Computed values

r2SCAN predicts that Pb3Sn2ZnTe6 (C2/m) has a calculated density of 7.238 g/cm³, an average nearest-neighbor distance of 3.036 Å, a lattice parameter a of 19.57 Å, a cell parameter along the b axis of 4.526 Å, a cell parameter along the c axis of 9.065 Å and an angle β between the conventional lattice vectors a and c of 105.0 deg.
PBEsol predicts that tetragonal PbCo2Mg2 (P4/mbm, #127) has a calculated density of 7.332 g/cm³, an average nearest-neighbor distance of 2.508 Å, a lattice parameter a of 6.406 Å, a cell parameter along the c axis of 4.124 Å and a Pb-site bond length averaged over the 4 nearest neighbours of 2.539 Å.
r2SCAN predicts that orthorhombic PdPt2Ru8Mn (Amm2, #38) (remark: not the ground state) has a calculated density of 13.52 g/cm³, an average nearest-neighbor distance of 2.666 Å, a lattice parameter a of 3.830 Å, a cell parameter along the b axis of 5.383 Å, a cell parameter along the c axis of 16.21 Å and a Ru-site bond length averaged over the 12 nearest neighbours of 2.698 Å.
r2SCAN predicts that hexagonal ZnLiGe (P63/mmc, #194) has a calculated density of 5.001 g/cm³, an average nearest-neighbor distance of 2.607 Å, a lattice parameter a of 4.265 Å, a cell parameter along the c axis of 6.111 Å and a Li-site bond length averaged over the 12 nearest neighbours of 2.898 Å.
r2SCAN gives Ti4N5 (C2/m) a calculated density of 4.670 g/cm³, an average nearest-neighbor distance of 1.989 Å, a lattice parameter a of 9.908 Å, a cell parameter along the b axis of 2.962 Å, a cell parameter along the c axis of 7.426 Å and an angle β between the conventional lattice vectors a and c of 121.4 deg.
PBEsol gives monoclinic MgAg2SiSeTe3 (Cm, #8) a calculated density of 5.247 g/cm³, an average nearest-neighbor distance of 2.510 Å, a lattice parameter a of 8.668 Å, a cell parameter along the b axis of 8.757 Å, a cell parameter along the c axis of 7.426 Å and an angle β between the conventional lattice vectors a and c of 125.0 deg.
r2SCAN predicts that NiP (Cmcm) has a calculated density of 6.057 g/cm³, an average nearest-neighbor distance of 2.317 Å, a lattice parameter a of 3.416 Å, a cell parameter along the b axis of 5.914 Å, a cell parameter along the c axis of 4.867 Å and a Ni-site bond length averaged over the 6 nearest neighbours of 2.317 Å.
r2SCAN predicts that Ta3Ir3Ge2Si (P-62m) has a calculated density of 15.63 g/cm³, an average nearest-neighbor distance of 2.531 Å, a lattice parameter a of 6.460 Å, a cell parameter along the c axis of 3.800 Å and a Ta-site bond length averaged over the 11 nearest neighbours of 2.848 Å.
PBEsol predicts that Fe7Co2Al3 (Immm) (Immm order with 33% unlike pairs) has a calculated density of 7.269 g/cm³, an average nearest-neighbor distance of 2.426 Å, a lattice parameter a of 3.996 Å, a cell parameter along the b axis of 5.634 Å and a cell parameter along the c axis of 11.97 Å.
PBEsol gives tetragonal Ga2AuAgCe (P4/nmm, #129) a calculated density of 9.814 g/cm³, an average nearest-neighbor distance of 2.673 Å, a lattice parameter a of 4.374 Å, a cell parameter along the c axis of 10.34 Å and a Ce-site bond length averaged over the 16 nearest neighbours of 3.357 Å.
PBEsol predicts that tetragonal Cu5Pt3 (P4mm, #99) has a calculated density of 14.54 g/cm³, an average nearest-neighbor distance of 2.543 Å, a lattice parameter a of 3.804 Å, a cell parameter along the c axis of 7.125 Å and a Pt-site bond length averaged over the 12 nearest neighbours of 2.679 Å.
r2SCAN gives Sr2Zn3Ge5 (P-4m2) a calculated density of 5.737 g/cm³, an average nearest-neighbor distance of 2.732 Å, a lattice parameter a of 4.604 Å, a cell parameter along the c axis of 10.03 Å and a Ge-site bond distance averaged over the first neighbor shell of 2.605 Å.